Simulation summary

amorphous oxide with a metal composition of In:Ga:Zn = 1:1:2, Ga atom (bonded to 4 O; 3.69 Å from the defect) at interstitial H (charge +1; as a hydroxyl; nearest metals Zn at 2.3 Å, Zn at 2.6 Å, Zn at 2.6 Å, In at 2.7 Å and In at 2.8 Å) | LAK on r²SCAN geometries (remark: such values missed their lab check; a learned potential made the glass) | ⁷¹Ga quadrupole coupling constant (C_Q) 13.2 MHz
amorphous In-Ga-Zn oxide (In:Ga:Zn = 10:1:1), Ga atom (bonded to 4 O at 1.81 to 1.88 Å), defect-free, quenched sample 4 | r²SCAN with semicore states (remark: such values missed their lab check; a learned potential made the glass) | ⁷¹Ga quadrupole coupling constant (C_Q) 16.1 MHz
amorphous In-Ga oxide (In:Ga = 1:5), Ga atom (bonded to 4 O at 1.83 to 1.93 Å), defect-free, quenched sample 2 | r²SCAN with semicore states (remark: such values missed their lab check; a learned potential made the glass) | ⁷¹Ga quadrupole coupling constant (C_Q) 14.4 MHz
amorphous InGaZnO4 with a low mass density of 5.24 g cm⁻³, Ga atom (bonded to 4 O; 3.13 Å from the defect) at an O vacancy (charge 0; the missing O was bonded to 2 In and 1 Ga; nearest metals In at 2.4 Å, In at 2.5 Å, Ga at 3.1 Å, Ga at 3.4 Å and In at 3.5 Å) | LAK on r²SCAN geometries (remark: such values missed their lab check; a learned potential made the glass; the sign means little, as η is near 1) | ⁷¹Ga quadrupole coupling constant (C_Q) -14.6 MHz
Ga-Zn-O in the amorphous phase (Ga:Zn at. ratio 1:1), Ga atom (bonded to 4 O; 3.07 Å from the defect) at an O vacancy holding one H (charge +1; as H on metal; the missing O was bonded to 2 Ga and 2 Zn; nearest metals Zn at 1.6 Å, Zn at 1.9 Å, Ga at 3.1 Å, Zn at 3.1 Å and Ga at 3.2 Å) | DFT-r2SCAN (remark: such values missed their lab check; a learned potential made the glass; includes a lasting rearrangement of the glass) | ⁷¹Ga quadrupole coupling constant (C_Q) -25.0 MHz | asymmetry parameter η of the electric field gradient tensor 0.15
amorphous oxide with a metal composition of In:Ga:Zn = 4:2:3, Ga atom (bonded to 5 O; 3.43 Å from the defect) at an O vacancy holding one H (charge +1; as H on metal; the missing O was bonded to 3 In and 1 Zn; nearest metals In at 2.1 Å, In at 2.3 Å, Zn at 2.3 Å, In at 2.4 Å and Zn at 3.2 Å) | DFT-r2SCAN (remark: such values missed their lab check; a learned potential made the glass) | ⁷¹Ga quadrupole coupling constant (C_Q) 12.3 MHz | asymmetry parameter η of the electric field gradient tensor 0.51
amorphous In-Ga oxide (In:Ga = 1:1), Ga atom (bonded to 5 O; 3.87 Å from the defect) at an O vacancy holding two H (charge 0; as two H on metals; the missing O was bonded to 1 In and 2 Ga; nearest metals Ga at 1.9 Å, Ga at 2.0 Å, In at 2.2 Å, In at 3.2 Å and Ga at 3.2 Å) | HSE06 on r²SCAN geometries (remark: such values missed their lab check; a learned potential made the glass) | ⁷¹Ga quadrupole coupling constant (C_Q) 34.4 MHz
amorphous oxide with a metal composition of In:Ga:Zn = 3:2:1, Ga atom (bonded to 4 O; 2.65 Å from the defect) at interstitial H (charge +1; as a hydroxyl; nearest metals In at 2.4 Å, In at 2.6 Å, Ga at 2.6 Å, Ga at 2.6 Å and Zn at 2.7 Å) | DFT-r2SCAN (remark: such values missed their lab check; a learned potential made the glass; the sign means little, as η is near 1) | ⁷¹Ga quadrupole coupling constant (C_Q) -12.9 MHz | asymmetry parameter η of the electric field gradient tensor 0.99
amorphous oxide with a metal composition of In:Ga:Zn = 2:1:1, Ga atom (bonded to 5 O at 1.86 to 2.11 Å), defect-free quenched configuration #2 | HSE06 on r²SCAN geometries (remark: such values missed their lab check; a learned potential made the glass) | ⁷¹Ga quadrupole coupling constant (C_Q) -16.0 MHz
amorphous oxide with a metal composition of In:Ga:Zn = 1:3:2, Ga atom (bonded to 4 O at 1.81 to 1.87 Å), defect-free quenched configuration #7 | r²SCAN with semicore states (remark: such values missed their lab check; a learned potential made the glass; the sign means little, as η is near 1) | ⁷¹Ga quadrupole coupling constant (C_Q) -14.9 MHz
Ga-Zn-O in the amorphous phase (Ga:Zn at. ratio 2:1), Ga atom (bonded to 4 O at 1.80 to 1.87 Å), defect-free quenched configuration #2 | r²SCAN with semicore states (remark: such values missed their lab check; a learned potential made the glass) | ⁷¹Ga quadrupole coupling constant (C_Q) -16.4 MHz
In-Ga-O in the amorphous phase (In:Ga at. ratio 3:1), Ga atom (bonded to 4 O; to 5 O without the defect; 2.39 Å from the defect) at an O vacancy (charge +2; the missing O was bonded to 2 In and 2 Ga; nearest metals In at 2.2 Å, Ga at 2.4 Å, In at 2.5 Å, Ga at 2.6 Å and Ga at 3.4 Å) | LAK on r²SCAN geometries (remark: such values missed their lab check; a learned potential made the glass; includes a lasting rearrangement of the glass) | ⁷¹Ga quadrupole coupling constant (C_Q) 34.2 MHz
amorphous oxide with a metal composition of In:Ga:Zn = 2:2:1, Ga atom (bonded to 5 O; 3.00 Å from the defect) at interstitial H (charge -1; as H on metal; nearest metals Ga at 1.7 Å, Zn at 1.8 Å, Zn at 2.7 Å, Ga at 3.0 Å and Ga at 3.1 Å) | DFT-r2SCAN (remark: such values missed their lab check; a learned potential made the glass; usually not the lowest form at this charge; the sign means little, as η is near 1) | ⁷¹Ga quadrupole coupling constant (C_Q) 14.3 MHz | asymmetry parameter η of the electric field gradient tensor 0.94
Ga-Zn-O in the amorphous phase (Ga:Zn at. ratio 5:1), Ga atom (bonded to 5 O at 1.77 to 2.15 Å), defect-free quenched configuration #1 | LAK on r²SCAN geometries (remark: such values missed their lab check; a learned potential made the glass) | ⁷¹Ga quadrupole coupling constant (C_Q) 20.4 MHz
Ga-Zn-O in the amorphous phase (Ga:Zn at. ratio 1:2), Ga atom (bonded to 5 O; 3.85 Å from the defect) at an O vacancy holding two H (charge +2; as one H on metal and a hydroxyl; the missing O was bonded to 1 Ga and 3 Zn; nearest metals Ga at 1.9 Å, Zn at 1.9 Å, Zn at 2.1 Å, Zn at 2.8 Å and Zn at 3.3 Å) | HSE06 on r²SCAN geometries (remark: such values missed their lab check; a learned potential made the glass) | ⁷¹Ga quadrupole coupling constant (C_Q) -11.6 MHz
amorphous In-Ga-Zn oxide (In:Ga:Zn = 2:1:2), Ga atom (neighbours O at 1.86, 1.89 and 1.90 Å; H at 1.53 Å; nearest metal In at 2.96 Å; 1.53 Å from the defect) at an O vacancy holding two H (charge 0; as two H on metals; the missing O was bonded to 3 In and 1 Ga; nearest metals Ga at 1.9 Å, In at 2.3 Å, In at 2.6 Å, In at 2.6 Å and Ga at 3.3 Å) | DFT-r2SCAN (remark: such values missed their lab check; a learned potential made the glass) | ⁷¹Ga quadrupole coupling constant (C_Q) -24.5 MHz | asymmetry parameter η of the electric field gradient tensor 0.26